Calculated properties

Q: What does r2SCAN+rVV10 give for ferroelectric Pca21-phase Hf$_{0.25}$Zr$_{0.75}$O$_2$ with uncompensated V_O (4.69% of O sites) (stress-free, one Zr$_{24}$Hf$_8$O$_{61}$ SQS, most favourable unconstrained ferroelectric reversal path identified in a cell of 32 f.u.) (remark: the saddle is unconfirmed)?
A: The volume per cation at the transition state is 33.52 Å³ and the calculated bandgap energy (at the transition state) is 1.3 eV.

Q: What does r2SCAN+rVV10 give for Si-substituted wurtzite Al$_{0.75}$Sc$_{0.25}$N (cation-site fraction 6.25%) with compensating cation vacancies (cation-site fraction 2.08%) ((0001) layer biaxially strained by +2%, one Al$_{32}$Sc$_{12}$Si$_3$N$_{48}$ quasirandom cell, no configurational averaging)?
A: The volume per cation is 22.72 Å³, the c/a is 1.491, the average internal cell parameter u, in units of c is 0.4022 and the in-plane film stress, averaged over the two in-plane directions (tensile > 0) is 6.4 GPa.

Q: What does r2SCAN+rVV10 give for Lu-Ta co-doped Pbcn HfO$_2$ (3.12 cat.% Lu, 3.12 cat.% Ta) (stress-free, Hf$_{30}$LuTaO$_{64}$ SQS supercell, one configuration)?
A: The volume per cation is 36.48 Å³.

Task: estimate the r2SCAN+rVV10 result for Sb-doped, O-deficient tetragonal Hf$_{0.5}$Zr$_{0.5}$O$_2$ (P42/nmc) with Sb on 12.5% of cation sites and compensating vacancies on 3.12% of O sites (stress-free, Hf$_{14}$Zr$_{14}$Sb$_4$O$_{62}$ SQS supercell, one configuration) (remark: the tetragonal cell is distorted, and is tetragonal only on average).
Answer: volume per cation 34.02 Å³

Q: What does r2SCAN+rVV10 give for orthorhombic antipolar HfO$_2$ (space group No. 61, Pbca) containing titanium on 3.12% of its cation sites (stress-free, Hf$_{31}$TiO$_{64}$ SQS supercell, one configuration)?
A: The volume per cation is 32.71 Å³.

Q: What does r2SCAN+rVV10 give for non-polar orthorhombic (Pbcn) HfO2 with Y on 6.25% of the cation sites and compensating vacancies on 1.56% of the O sites, with the dopants filling adjacent cation planes in turn, normal to the polar phase's b axis (supercell of Hf$_{30}$Y$_2$O$_{63}$, σ$_{ij}$ = 0 for all components)?
A: The volume per cation is 36.73 Å³.

Task: estimate the r2SCAN+rVV10 result for wurtzite-structure GaN containing 4.17 at.% calcium and 4.17 at.% silicon relative to total cations (stress-free, Ga$_{44}$Ca$_2$Si$_2$N$_{48}$ SQS supercell, one configuration).
Answer: volume per cation 22.84 Å³, c/a 1.627 and average internal cell parameter u, in units of c 0.3770

Task: estimate the r2SCAN+rVV10 result for planar-constrained hexagonal h-GaN with 16.7% of the cations replaced by B (lattice-matched in plane to wurtzite (0001), biaxially strained by +2%, one SQS supercell (Ga$_{40}$B$_8$N$_{48}$)).
Answer: volume per cation 21.72 Å³, c/a 1.633 and in-plane film stress, averaged over the two in-plane directions (tensile > 0) -0.3 GPa

Q: What does r2SCAN+rVV10 give for polar orthorhombic (Pca21) Hf$_{0.5}$Zr$_{0.5}$O$_2$ with In on 12.5% of the cation sites and Nb on 12.5% of the cation sites (stress-free, Hf$_{12}$Zr$_{12}$In$_4$Nb$_4$O$_{64}$ SQS supercell, one configuration)?
A: The volume per cation is 33.42 Å³ and the average polar anion displacement relative to the fluorite structure is 0.284 Å.

Task: estimate the r2SCAN+rVV10 result for tetragonal (P42/nmc) Hf0.5Zr0.5O2 with Sc on 12.5% of the cation sites and Nb on 12.5% of the cation sites (stress-free, one quasi-random Hf12Zr12Sc4Nb4O64 cell).
Answer: volume per cation 33.07 Å³

Task: estimate the r2SCAN+rVV10 result for C-substituted Pca2₁ Hf$_{0.5}$Zr$_{0.5}$O$_2$, 6.25% of cation sites (σ = 0, Hf$_{15}$Zr$_{15}$C$_2$O$_{64}$ SQS (one configuration), homogeneous P reversal through Pbcm, O anions traversing the metal planes).
Answer: volume per cation at the transition state 33.31 Å³ and calculated bandgap energy (at the transition state) 4.0 eV

Task: estimate the r2SCAN+rVV10 result for wurtzite AlN with La on 16.7% of the cation sites, with the dopants confined to every second basal plane (stress-free, Al40La8N48 cell, uniform polarization reversal through the layered hexagonal structure).
Answer: volume per cation at the transition state 24.05 Å³, c/a ratio at the transition state 1.151 and calculated bandgap energy (at the transition state) 1.4 eV

Task: estimate the r2SCAN+rVV10 result for wurtzite-structure AlN containing 12.5 at.% zinc and 12.5 at.% zirconium relative to total cations (stress-free, Al$_{36}$Zn$_6$Zr$_6$N$_{48}$ SQS supercell, one configuration).
Answer: volume per cation 22.23 Å³, c/a 1.570 and average internal cell parameter u, in units of c 0.3883

Task: estimate the r2SCAN+rVV10 result for polar orthorhombic Hf$_{0.5}$Zr$_{0.5}$O$_2$ (space group 29) with cation-site Ca at 3.12% and compensating O vacancies on 1.56% of the O sublattice ((111)-oriented film at -3% epitaxial strain, biaxial, one Zr$_{16}$Hf$_{15}$CaO$_{63}$ special quasirandom structure, uniform switching in which polar layers become spacers and vice versa).
Answer: volume per cation at the transition state 33.08 Å³ and calculated bandgap energy (at the transition state) 4.1 eV

Q: What does r2SCAN+rVV10 give for wurtzite GaN with 33.3% La on the cation sublattice ((0001) layer biaxially strained by +1%, one Ga$_{32}$La$_{16}$N$_{48}$ quasirandom cell, no configurational averaging)?
A: The volume per cation is 28.43 Å³, the c/a is 1.577, the average internal cell parameter u, in units of c is 0.3849 and the in-plane film stress, averaged over the two in-plane directions (tensile > 0) is 1.8 GPa.

Task: estimate the r2SCAN+rVV10 result for (Zn, V)-codoped AlN in the rocksalt structure (16.7% and 8.33% of cation sites, respectively) (stress-free, Al$_{36}$Zn$_8$V$_4$N$_{48}$ SQS supercell, one configuration).
Answer: volume per cation 17.22 Å³

Q: What does r2SCAN+rVV10 give for tetragonal (P42/nmc) ZrO2 with Al on 6.25% of the cation sites and compensating vacancies on 1.56% of the O sites (clamped to the polar phase's (001) plane at -1% biaxial strain, in its own lowest orientation, one quasi-random Zr30Al2O63 cell)?
A: The volume per cation is 33.03 Å³ and the in-plane film stress, averaged over the two in-plane directions (tensile > 0) is -3.1 GPa.

Task: estimate the r2SCAN+rVV10 result for Ge-substituted Pca2₁ Hf$_{0.5}$Zr$_{0.5}$O$_2$, 6.25% of cation sites (film constrained in plane to the (001) net of the polar phase, biaxially strained by -2%, own lowest-energy orientation, alloy modeled by one Hf$_{15}$Zr$_{15}$Ge$_2$O$_{64}$ SQS).
Answer: volume per cation 33.62 Å³ and in-plane film stress, averaged over the two in-plane directions (tensile > 0) 1.3 GPa

Task: estimate the r2SCAN+rVV10 result for Si-substituted Pca2₁ Hf$_{0.5}$Zr$_{0.5}$O$_2$, 6.25% of cation sites (σ = 0, Hf$_{15}$Zr$_{15}$Si$_2$O$_{64}$ SQS (one configuration), homogeneous P reversal through Pbcm, O anions traversing the metal planes).
Answer: volume per cation at the transition state 32.81 Å³ and calculated bandgap energy (at the transition state) 4.5 eV

Q: What does r2SCAN+rVV10 give for wurtzite GaN with Lu on 16.7% of the cation sites ((0001) film at -3% biaxial strain, one quasi-random Ga40Lu8N48 cell, lowest unconstrained path found for polarization reversal in 48 formula units)?
A: The volume per cation at the transition state is 23.75 Å³, the c/a ratio at the transition state is 1.727 and the calculated bandgap energy (at the transition state) is 2.2 eV.

Q: What does r2SCAN+rVV10 give for polar orthorhombic (Pca21) Hf0.5Zr0.5O2 with La on 6.25% of the cation sites, Ti on 3.12% of the cation sites and compensating vacancies on 1.56% of the O sites (stress-free, one quasi-random Zr15Hf14La2TiO63 cell)?
A: The volume per cation is 34.04 Å³ and the average polar anion displacement relative to the fluorite structure is 0.273 Å.

Q: What does r2SCAN+rVV10 give for O-doped wurtzite Ga$_{0.75}$Sc$_{0.25}$N with O on 6.25% of anion sites and charge-compensating vacancies on 2.08% of cation sites (unstressed, one Ga$_{35}$Sc$_{12}$N$_{45}$O$_3$ SQS, uniform polarity inversion across the flat-layer hexagonal state)?
A: The volume per cation at the transition state is 23.01 Å³, the c/a ratio at the transition state is 1.334 and the calculated bandgap energy (at the transition state) is 2.1 eV.

Task: estimate the r2SCAN+rVV10 result for Te-substituted Pca2₁ HfO$_2$, 3.12% of cation sites (zero stress, one Hf$_{31}$TeO$_{64}$ SQS supercell, coherent switching path through the t-phase).
Answer: volume per cation at the transition state 33.32 Å³ and calculated bandgap energy (at the transition state) 4.1 eV

Q: What does r2SCAN+rVV10 give for ZB Al$_{0.67}$Sc$_{0.33}$N containing 4.17% boron (cation basis) (stress-free, Al$_{30}$Sc$_{16}$B$_2$N$_{48}$ SQS supercell, one configuration)?
A: The volume per cation is 22.79 Å³.

Task: estimate the r2SCAN+rVV10 result for planar-constrained hexagonal h-AlN with 33.3% of the cations replaced by Sc (lattice-matched in plane to wurtzite (0001), biaxially strained by -2%, one SQS supercell (Al$_{32}$Sc$_{16}$N$_{48}$)).
Answer: volume per cation 20.28 Å³, c/a 1.434 and in-plane film stress, averaged over the two in-plane directions (tensile > 0) -39.8 GPa

Task: estimate the r2SCAN+rVV10 result for tetragonal (P42/nmc) HfO2 with Y on 6.25% of the cation sites and Ta on 6.25% of the cation sites (clamped to the polar phase's (001) plane at 0% biaxial strain, in its own lowest orientation, one quasi-random Hf28Y2Ta2O64 cell) (remark: the tetragonal cell is distorted, and is tetragonal only on average).
Answer: volume per cation 33.44 Å³ and in-plane film stress, averaged over the two in-plane directions (tensile > 0) -0.7 GPa

Task: estimate the r2SCAN+rVV10 result for Te-substituted Pca2₁ Hf$_{0.5}$Zr$_{0.5}$O$_2$, 6.25% of cation sites (stress-free, Hf$_{15}$Zr$_{15}$Te$_2$O$_{64}$ SQS supercell, one configuration).
Answer: volume per cation 33.83 Å³ and average polar anion displacement relative to the fluorite structure 0.279 Å

Q: What does r2SCAN+rVV10 give for wurtzite AlN with Zn on 8.33% of the cation sites and Si on 8.33% of the cation sites ((0001) film at -1% biaxial strain, one quasi-random Al40Zn4Si4N48 cell)?
A: The volume per cation is 20.47 Å³, the c/a is 1.634, the average internal cell parameter u, in units of c is 0.3779 and the in-plane film stress, averaged over the two in-plane directions (tensile > 0) is -5.0 GPa.

Q: What does r2SCAN+rVV10 give for Ni-doped, O-deficient tetragonal ZrO$_2$ (P42/nmc) with Ni on 6.25% of cation sites and compensating vacancies on 3.12% of O sites (stress-free, Zr$_{30}$Ni$_2$O$_{62}$ SQS supercell, one configuration)?
A: The volume per cation is 33.25 Å³ and the total magnetic moment of the cell (spin only, ferromagnetic initialization) is 4 μ_B.

Q: What does r2SCAN+rVV10 give for antipolar Pbca HfO$_2$ with a cation-site Sn fraction of 3.12% and an uncompensated O-site vacancy fraction of 1.56% (stress-free, Hf$_{31}$SnO$_{63}$ SQS supercell, one configuration)?
A: The volume per cation is 32.92 Å³.

Task: estimate the r2SCAN+rVV10 result for Ge-doped t-ZrO$_2$ (P42/nmc, 6.25% Ge on cation sites) (film constrained in plane to the (001) net of the polar phase, biaxially strained by -1%, own lowest-energy orientation, alloy modeled by one Zr$_{30}$Ge$_2$O$_{64}$ SQS).
Answer: volume per cation 33.31 Å³ and in-plane film stress, averaged over the two in-plane directions (tensile > 0) -2.5 GPa

Q: What does r2SCAN+rVV10 give for polar orthorhombic (Pca21) Hf0.5Zr0.5O2 with Gd on 6.25% of the cation sites and compensating vacancies on 1.56% of the O sites ((111) film at +3% biaxial strain, one quasi-random Hf15Zr15Gd2O63 cell, uniform polarization reversal with oxygen crossing the cation planes, through Pbcm) (remark: 4f levels left out)?
A: The volume per cation at the transition state is 34.55 Å³ and the calculated bandgap energy (at the transition state) is 4.0 eV.